{"formula": "bare Cu(111)", "case": "reaction [C6H5N]H* + SiH2(NEt2)2 → [C6H5N]SiH2(NEt2)* + HNEt2 (SiH2(NEt2)2 = bis(diethylamino)silane) at a full inhibitor layer of aniline (bound by aniline → C6H6N* + ½ H2; 5.4 per nm²), less one molecule per cell,, 1.48 nm² cell", "xc": "r2SCAN+rVV10", "remark": "not checked against measurements; a higher saddle may lie on the way; an unconfirmed saddle", "TS energy relative to separated reactants [eV]": 1.91, "ETS − EIS, with the adsorbed state as initial state (IS) [eV]": 2.50}